CoRuAu2 in I-4m2
functional: r2SCAN+SOC
magnetic moment per atom: 1.04 μB/atom

trigonal TiVTaS$_{6}$ in No. 156, on the lattice of TiSnTaS6
functional: rVV10
magnetic moment per atom: 0.12 μB/atom

tetragonal LiFeI$_{4}$ in No. 82
functional: r2SCAN50
magnetic moment per atom: 0.00 μB/atom

tetragonal Ni$_{2}$PtPd in No. 123
functional: r2SCAN+SOC
magnetic moment per atom: 0.60 μB/atom

tetragonal Sc$_{2}$ZrCo$_{3}$ in No. 123
functional: DFT-PBEsol
magnetic moment per atom: 0.19 μB/atom

cubic Ca$_{2}$MnTeO$_{6}$ in No. 225
functional: rVV10+SOC
remark: not the ground state
magnetic moment per atom: 0.50 μB/atom

rutile molybdenum dioxide
functional: LAK
magnetic moment per atom: 0.67 μB/atom

rhombohedral Ca$_{2}$Co$_{3}$Pt in No. 166
functional: DFT-PBEsol
magnetic moment per atom: 0.64 μB/atom

ilmenite-type sodium manganese trichloride, +3% biaxial strain in the (11-20) plane, other dimensions held
functional: r2SCAN+rVV10
magnetic moment per atom: 1.00 μB/atom

TiNbO4 in I-4m2
functional: DFT-HSE06
magnetic moment per atom: 0.15 μB/atom

Ti2CoGa in F-43m
functional: OFR2
magnetic moment per atom: 0.50 μB/atom

trigonal FeCo$_{2}$Ir$_{6}$ in No. 162
functional: DFT-PBEsol
remark: not the ground state
magnetic moment per atom: 0.61 μB/atom

trigonal VWS₃Te in P3m1, no. 156
functional: DFT-r2SCAN
magnetic moment per atom: 0.18 μB/atom

rhombohedral TaIrCoAl in No. 160, -3% biaxial strain in the (110) plane
functional: SCAN0
magnetic moment per atom: 0.00 μB/atom

monoclinic PtCo$_{4}$Pd in No. 10
functional: DFT (LDA)
magnetic moment per atom: 1.22 μB/atom

orthorhombic Fe$_{4}$SbAs in No. 74
functional: DFT-r2SCAN
magnetic moment per atom: 1.81 μB/atom